Crystal	Symmetry	Case	Functional	Remark	Result
Co₂NiSi₆	C2/m, monoclinic	neutral Ni vacancy, supercell size: 36 atoms, reference: pure elements	DFT (LDA)	doubtful: it includes the strain energy of another functional's geometry	E_form 2.7 eV
Rh₃Si₂	-	slab cut parallel to the (0001) plane, ~10 Å thick	DFT-PBE	-	electron work function 4.6 eV